First-principles data

silver aluminum ditelluride (AgAlTe2) in Pmn21 by r²SCAN → ΔHf -0.36 eV per atom